DFT results

Q: What does HSE06 give for the (100) surface of Ru2CrGe in Fm-3m (ending in CrGe over 2 Ru, from the bulk band edges)?
A: The E_vac − E_CBM is 2.70 eV.

Task: estimate the HSE06 result for monoclinic ZrNF (011) in P2_1/c, no. 14 (terminated by F over ZrN2, from the bulk band edges).
Answer: E_vac − E_CBM 2.33 eV

Task: estimate the HSE06 result for orthorhombic ordered MgTe0.75S0.25 (100) in Pmn2_1, no. 31 (terminated by Mg2TeS over Mg, from the bulk band edges).
Answer: E_vac − E_CBM 2.92 eV

Task: estimate the r2SCAN result for tetragonal Hg2CuBS4 (102) in I-4, no. 82 (terminated by 2 S over CuHg2BS, from the bulk band edges).
Answer: E_vac − E_CBM 4.99 eV

Q: What does r²SCAN+U give for tetragonal MoLa2O5 (101) in I4/m, no. 87 (terminated by O over LaO, from the bulk band edges)?
A: The E_vac − E_CBM is 3.30 eV.

Q: What does r2SCAN give for trigonal NaTb(SO4)2·H2O (11-20) in P3_121, no. 152 (terminated by 2 O over 2 O and 2 O, from the bulk band edges) (remark: 4f levels left out)?
A: The E_vac − E_CBM is 1.34 eV.

Q: What does HSE06 give for trigonal ZnAgLaAs2 (11-20) in P3m1, no. 156 (terminated by ZnAgLaAs2 over ZnAgLaAs2, from the bulk band edges)?
A: The E_vac − E_CBM is 3.19 eV.

Task: estimate the r2SCAN result for monoclinic Ce3Si2S8Br (20-1) in C2/c, no. 15 (terminated by S over S, S and S, from the bulk band edges).
Answer: E_vac − E_CBM 4.67 eV

Q: What does HSE06 give for orthorhombic VMgCuO4 (010) in Cmcm, no. 63 (terminated by 2 O over Cu, from the bulk band edges)?
A: The E_vac − E_CBM is 4.12 eV.

Q: What does HSE06 give for the (110) surface of Ba4HfTi3O12 in I4mm (ending in half a plane of O over Ba2HfTiO2, from the bulk band edges)?
A: The E_vac − E_CBM is 3.31 eV.

Q: What does r2SCAN give for half-Heusler SnAuY (311) (terminated by a half-occupied layer of Au over Y, from the bulk band edges)?
A: The E_vac − E_CBM is 2.86 eV.

Task: estimate the HSE06 result for monoclinic Ba3S4I2 (001) in C2/c, no. 15 (terminated by a half-occupied layer of S over I, S, 3 Ba, S, I and 2 S, from the bulk band edges).
Answer: E_vac − E_CBM 3.13 eV

Task: estimate the r2SCAN result for monoclinic La3ONSe2 (001) in C2/m, no. 12 (terminated by Se over La, from the bulk band edges).
Answer: E_vac − E_CBM 3.34 eV

Q: What does HSE06 give for orthorhombic CoFeO5P (010) in Pnma, no. 62 (terminated by a half-occupied layer of Co over O, from the bulk band edges)?
A: The E_vac − E_CBM is 4.22 eV.

Task: estimate the r²SCAN+rVV10 result for monoclinic ordered Mg0.5Cd0.5Te (101) in Pm, no. 6 (terminated by CdTe (out of MgCdTe2) over MgCdTe2, from the bulk band edges).
Answer: E_vac − E_CBM 3.36 eV

Q: What does r²SCAN+rVV10 give for monoclinic C14H16Ag2F6N6O8S2 (100) in C2/m, no. 12 (terminated by 2 H over 2 C and ON2, from the bulk band edges)?
A: The E_vac − E_CBM is 2.57 eV.

Q: What does r2SCAN give for double perovskite MoMgSr2O6 (101) in I4/m, no. 87 (terminated by a half-occupied layer of Mg over O, from the bulk band edges)?
A: The E_vac − E_CBM is 2.01 eV.

Task: estimate the r²SCAN+U result for rhombohedral CoCuO3 (0001) in R-3, no. 148 (terminated by Cu over 3 O, from the bulk band edges).
Answer: E_vac − E_CBM 5.20 eV

Task: estimate the r2SCAN result for hexagonal TiSrSi3O9 (11-20) in P-6c2, no. 188 (terminated by O over a half-occupied layer of Si2O6, Si and 2 O, from the bulk band edges).
Answer: E_vac − E_CBM 6.01 eV

Task: estimate the r²SCAN+rVV10 result for cubic ordered InAs0.875P0.125 (110) in F-43m, no. 216 (terminated by In4As3P over In4As4, from the bulk band edges).
Answer: E_vac − E_CBM 4.89 eV

Q: What does r2SCAN give for the (11-20) surface of La3MnFeS7 in P63 (ending in La over LaS2, from the bulk band edges)?
A: The E_vac − E_CBM is 2.74 eV.

Task: estimate the r2SCAN result for triclinic W2CuDyO8 (100) in P-1, no. 2 (terminated by a half-occupied layer of CuO2 over O, from the bulk band edges) (remark: 4f levels left out).
Answer: E_vac − E_CBM 4.53 eV

Q: What does HSE06 give for rhombohedral ZrBa4O6 (10-11) in R-3c, no. 167 (terminated by O over 2 Ba, from the bulk band edges)?
A: The E_vac − E_CBM is -0.65 eV.

Q: What does r²SCAN+rVV10 give for orthorhombic BiSeBr (001) in Pnma, no. 62 (terminated by Br over Bi, from the bulk band edges)?
A: The E_vac − E_CBM is 4.84 eV.